First-principles data

- rock-salt TaC [Fm-3m], (001) surface, 11.1 Å film: PET-OMAD-S (machine-learned potential) surface energy γ 1.65 J/m2 [measured: TaC (phase not stated): mean surface energy 1.29 J/m² (1373 K)]
- ZrPtGa2 (001) surface [Pnma], 19.7 Å slab: GGA-PBEsol surface energy γ 2.01 J/m2
- Ni3Bi2Te2 [C2/m], (110) surface, 11.3 Å film: vdW-DF3-opt1 (remark: doubtful: it includes the strain energy of another functional's geometry) surface energy γ 0.75 J/m2
- La6CSb2 (111) surface [Fm-3m], 5.8 Å slab: mBEEF (remark: doubtful: it includes the strain energy of another functional's geometry) surface energy γ 0.58 J/m2
- Zr3Rh2PdAl3 (10-10) surface [P-62m], 6.2 Å slab: GGA-PBEsol surface energy γ 2.23 J/m2
- FeBi2SnO6 [P21/c], (010) surface, 12.0 Å film: r²SCAN surface energy γ 0.75 J/m2
- Au3InSbBi (010) surface [P21/m], 6.1 Å slab: HSE06 (remark: doubtful: it includes the strain energy of another functional's geometry) surface energy γ 0.49 J/m2
- Y2Sb (010) surface [Pnma], 8.6 Å slab: GGA-PBEsol surface energy γ 1.11 J/m2
- PBr5 [Pbcm], (001) surface, 8.4 Å film: MACE-MPA-0 (machine-learned potential) surface energy γ 0.05 J/m2
- Co2PtNi2 (10-11) surface [R-3m], 4.4 Å slab: GGA-PBEsol surface energy γ 2.43 J/m2
- lapieite (CuNiSbS3), (010) facet, 7.4 Å slab: LDA (remark: doubtful: it includes the strain energy of another functional's geometry) surface energy γ 0.87 J/m2
- CaCu8As4 (101) surface [I4/m], 10.7 Å slab: GGA-PBEsol surface energy γ 1.10 J/m2
- CdAl4As4Se (11-20) surface [R3m], 6.1 Å slab: LDA (remark: doubtful: it includes the strain energy of another functional's geometry) surface energy γ 0.82 J/m2
- ε-nickel nitride (11-20) surface, 4.5 Å slab: GGA-PBEsol surface energy γ 2.13 J/m2
- TiTa2Nb6 (001) surface [C2/m], 15.1 Å slab: PET-MAD-S 1.6 (machine-learned potential) surface energy γ 2.72 J/m2
- Hf6CoPd2 (010) surface [Amm2], 6.9 Å slab: PET-OMat-S (machine-learned potential) surface energy γ 1.40 J/m2
- Ta2Ge (100) surface [Pnma], 6.8 Å slab: HSE06 (remark: doubtful: it includes the strain energy of another functional's geometry) surface energy γ 3.14 J/m2
- La6In2Al (10-10) surface [P-62m], 7.3 Å slab: HSE06 (remark: doubtful: it includes the strain energy of another functional's geometry) surface energy γ 0.87 J/m2
- LiTaIrAl (110) surface [F-43m], 6.5 Å slab: PET-MAD-S 1.6 (machine-learned potential) surface energy γ 1.98 J/m2
- silver tantalate (101) surface [P4/mbm], 6.4 Å slab: HSE06 surface energy γ 0.56 J/m2
- Pd5Ag (010) surface [Cmmm], 5.9 Å slab: HSE06 (remark: doubtful: it includes the strain energy of another functional's geometry) surface energy γ 1.45 J/m2
- TiNbRu2 (110) surface [P4/mmm], 4.3 Å slab: GGA-PBEsol surface energy γ 2.43 J/m2
- Pd7In3 [C2/m], (110) surface, 7.8 Å film: r²SCAN surface energy γ 1.47 J/m2
- BeCdZnTe3 [P3m1], (11-20) surface, 8.5 Å film: mBEEF (remark: doubtful: it includes the strain energy of another functional's geometry) surface energy γ 0.18 J/m2